Simulation summary

PtCu2Au2 in I4/mmm was studied in r²SCAN, where its shear modulus of elasticity equals 41 GPa and its Young's modulus E equals 114 GPa. Within optB86b-vdW, Rb2PdS2 in Immm is found to have an average volume per atom of 25.9 Å³/atom. Within r²SCAN+U, LaMn2AsF4 in Pmmm is found to have a D_calc of 3.89 g cm⁻³ and an energy relative to competing phases of 286 meV atom⁻¹. LiTaOS in R-3m was studied in r²SCAN, where its calculated minimum direct band gap equals 2.17 eV.